Simulation summary

When the beta-cesium chloride (001) surface (10.6 Å thick film) is calculated with DFT-r2SCAN, the electron affinity (EA) is 0.7 eV.
We ran DFT-PBE on the (11-20) surface of SnGe2SeTe2 (P3m1) (6.3 Å film) and found that its electron affinity (EA) is 4.2 eV.